| Compound | Space group | Theory | Result |
|---|---|---|---|
| Hf4Ir7Si6 | Im-3m | DFT (r2SCAN) | mean Bader basin volume V_Bader of Hf 12.3 Å^3; mean Bader basin volume V_Bader of Ir 19.6 Å^3; mean Bader basin volume V_Bader of Si 12.2 Å^3 |
| NdFe4Al8 | I4/mmm | DFT (r2SCAN) | mean Bader basin volume V_Bader of Nd 18.7 Å^3; mean Bader basin volume V_Bader of Fe 19.3 Å^3; mean Bader basin volume V_Bader of Al 12.3 Å^3 |
| Fe(NH3)2PO4 | Pnma | r2SCAN+U | mean Bader basin volume V_Bader of Fe 7.7 Å^3; mean Bader basin volume V_Bader of P 2.8 Å^3; mean Bader basin volume V_Bader of O 15.3 Å^3; mean Bader basin volume V_Bader of N 15.1 Å^3; mean Bader basin volume V_Bader of H 3.4 Å^3 |
| Rb3KBr4 | Pm-3m | r2SCAN+rVV10 | mean Bader basin volume V_Bader of Rb 29.1 Å^3; mean Bader basin volume V_Bader of K 23.9 Å^3; mean Bader basin volume V_Bader of Br 49.0 Å^3 |
| SrAg | Cmcm | DFT (r2SCAN) | mean Bader basin volume V_Bader of Sr 23.5 Å^3; mean Bader basin volume V_Bader of Ag 39.8 Å^3 |
| Cs2IBr7 | I4/mmm | r2SCAN+rVV10 | mean Bader basin volume V_Bader of Cs 45.8 Å^3; mean Bader basin volume V_Bader of I 26.6 Å^3; mean Bader basin volume V_Bader of Br 39.9 Å^3 |
| SmCr2Si2 | I4/mmm | DFT (r2SCAN) | mean Bader basin volume V_Bader of Sm 18.2 Å^3; mean Bader basin volume V_Bader of Cr 13.7 Å^3; mean Bader basin volume V_Bader of Si 21.0 Å^3 |
| Ba3Mg2Al7 | R-3m | DFT (r2SCAN) | mean Bader basin volume V_Bader of Ba 27.3 Å^3; mean Bader basin volume V_Bader of Mg 8.4 Å^3; mean Bader basin volume V_Bader of Al 28.5 Å^3 |